DFT results

Compound; Symmetry; System; Method; Remark; Result
perovskite YGaO3; Pnma; (001) surface, 7.9 Å film; r2SCAN+D3(BJ); -; computed smallest direct gap 3.330 eV
GaCuTi4N2; P-6m2; (11-20)-oriented surface, t_film = 7.4 Å; LDA; -; density of states within about 0.2 eV of the Fermi level 0.664 states/eV per atom
TiZrHf2Se8; C2/m; 2D slab, 1 ML; HSE06+D3; -; ionization potential 6.0 eV
TaTiHf2N; P4/mmm; neutral missing Ta atom, 40-atom cell, μi = μi(pure element); WC; doubtful: it includes the strain energy of another functional's geometry; formation energy 1.9 eV
Al5Mg7Sr; Cm; neutral missing Mg atom (next to 5 Al, 5 Mg and 2 Sr), 26-atom cell, μi = μi(pure element); optB86b-vdW; doubtful: it includes the strain energy of another functional's geometry; formation energy 0.8 eV
ThCrS3; Pnma; -; r2SCAN; "not the ground state; doubtful"; formation energy -1.8 eV/atom
Hf2NbTi2C5; R-3m; neutral Ti-on-Nb antisite, 40-atom cell; PBEsol; -; density of states within about 0.4 eV of the Fermi level 0.215 states/eV per atom
La2Se3; P21/m; (100) surface, 8.2 Å film; OFR2; -; ionization potential 5.2 eV
TlIr2U2; P4/mbm; -; r2SCAN; doubtful; formation energy -0.5 eV/atom
Al12V; Im-3; (001)-oriented surface, t_film = 3.8 Å; r2SCAN+rVV10; doubtful; spin polarisation near the Fermi level 14.43 %
delta′-dititanium nitride; I4_1/amd; Sr replacing Ti, 1 in every 20 substituted; BLYP; doubtful: it includes the strain energy of another functional's geometry; substitution energy 3.6 eV
NbZrTe4; P-3m1; -; rev-vdW-DF2; -; density of states within about 0.4 eV of the Fermi level 0.513 states/eV per atom
Sn2GeSi2; C2/m; (110)-oriented surface, hydrogen-terminated film, 8.2 Å thick; PBEsol; -; surface energy relative to the bulk and H2 molecules 0.333 J/m²
LiRhS2; P-3m1; (10-10) surface, 6.2 Å film; MACE-MPA-0 (machine-learned potential); -; surface energy 0.8 J/m2
Cs2MnF2Cl4; I4/mmm; (100) surface, 10.3 Å film; PET-OMat-S (machine-learned potential); -; surface energy 0.1 J/m2
SnLiBr3; R3c; Al replacing Sn, 1 in every 8 substituted; DD-PBE0; -; "computed widest gap near the Fermi level 2.801 eV; computed gap between filled and empty levels 2.801 eV; net spin moment of the cell 1 μB; largest spin moment on one atom 0.338 μB"